r2SCAN+rVV10 predicts that the reaction 1/2 N2(g) → N(surface) on Cu(111) + 9.1 N/nm² (adsorbed on the bare surface) (0.66 nm² supercell) (remark: this method missed its lab check; a rebuilt layer, which a real surface needn't reach) has a ΔEr averaged over coverage from 0 to this value of 0.82 eV and a mean energy of reaction for raising the coverage from 6.1 per nm² to this value of 0.43 eV. HSE06//r2SCAN+rVV10 predicts that the reaction O(surface) + 2 HF(g) → 2 F(surface) + H2O(g) on initially bare monoclinic HfO2(-111), after replacing 1.5 O per nm² by 2 F each (1.31 nm² cell) (remark: not checked against measurements) has a ΔEr averaged over coverage from 0 to this value of -2.27 eV and a mean energy of reaction for raising the coverage from 0.8 per nm² to this value of -2.22 eV. HSE06//r2SCAN+rVV10 predicts that the reaction HBr(g) → HBr(surface, split or whole) on initially bare α-Al2O3(0001), after adsorbing 7.3 HBr per nm² (1.37 nm² cell) (remark: not checked against measurements; a rebuilt layer, which a real surface needn't reach) has a ΔEr averaged over coverage from 0 to this value of -1.29 eV and a mean energy of reaction for raising the coverage from 5.1 per nm² to this value of -0.04 eV. rev-vdW-DF2//r2SCAN+rVV10 gives the reaction HCl(g) → HCl(surface, split or whole) on HCl-adsorbed MgO(100) (surface density 2.8 HCl nm⁻², no preadsorbed species) (1.41 nm² supercell) (remark: not checked against measurements; a rebuilt layer, which a real surface needn't reach) a ΔEr averaged over coverage from 0 to this value of -1.23 eV and a mean energy of reaction for raising the coverage from 0.7 per nm² to this value of -1.26 eV. rev-vdW-DF2//r2SCAN+rVV10 predicts that the reaction HCl(g) → HCl(surface, split or whole) on previously adsorbate-free (110) face of rutile-structure TiO2 loaded with 3.5 HCl per square nanometer (1.15 nm² supercell) (remark: not checked against measurements; a rebuilt layer, which a real surface needn't reach; sensitive to the slab's thickness) has a ΔEr averaged over coverage from 0 to this value of -1.15 eV and a mean energy of reaction for raising the coverage from 2.6 per nm² to this value of -1.02 eV. rev-vdW-DF2//r2SCAN+rVV10 gives the reaction HF(g) → F(surface) + 1/2 H2(g) on initially bare Si(100), with buckled dimers (p(2×2)), after adsorbing 3.4 F per nm² (1.18 nm² cell) (remark: r2SCAN+rVV10 missed its lab check on metals) a ΔEr averaged over coverage from 0 to this value of -1.88 eV. r2SCAN+rVV10 predicts that the reaction H2O(g) → O(surface) + H2(g) on Si0.5Ge0.5(100)-(2×1), with one H on each dimer atom, after adsorbing 6.5 O per nm² (1.23 nm² cell) (remark: this method missed its lab check on metals; a rebuilt layer, which a real surface needn't reach; one random arrangement of the alloy) has a ΔEr averaged over coverage from 0 to this value of -1.36 eV. rev-vdW-DF2//r2SCAN+rVV10 gives the reaction F(g) → F(surface) on InP(110) slab, initially bare, with F surface coverage of 16.3 atoms per square nanometre (1.47 nm² supercell) (remark: r2SCAN+rVV10 missed its lab check on metals; a rebuilt layer, which a real surface needn't reach) a ΔEr averaged over coverage from 0 to this value of -4.45 eV.